DFT results

rev-vdW-DF2 gives the sublimation Cu2(C10H21N2)2(s) → Cu2(C10H21N2)2(g) (C10H21N2 has SMILES CCC(C)N=C(C)[N-]C(C)CC) (molecular crystal, space group C2/c, 2 formula units per primitive cell, an ordered model of a disordered crystal) (remark: this method missed its lab check on differences between like compounds; the crystal's structure is less sure, from a coarse mesh) a change in zero-point energy on sublimation of -0.3 kJ/mol.

rev-vdW-DF2 gives the sublimation Al2(NHtBu)2(NMe2)4(s) → Al2(NHtBu)2(NMe2)4(g) (molecular crystal, space group P21/c, 2 formula units per primitive cell) (remark: this method missed its lab check on differences between like compounds) a change in zero-point energy on sublimation of -2.4 kJ/mol.

rev-vdW-DF2 predicts that the sublimation 1/2 V2(OiPr)8(s) → VC12H28O4(g) (molecular crystal, space group P-1, 1 formula unit per primitive cell) (remark: this method missed its lab check on differences between like compounds) has a change in zero-point energy on sublimation of -6.0 kJ/mol.

rev-vdW-DF2 predicts that solid C12H24B2O4 (SMILES CC1(C)OB(B2OC(C)(C)C(C)(C)O2)OC1(C)C) (molecular crystal, space group P21/c, 2 formula units per primitive cell, an ordered model of a disordered crystal) (remark: this method missed its lab check on differences between like compounds) has a change in zero-point energy on sublimation of -1.8 kJ/mol.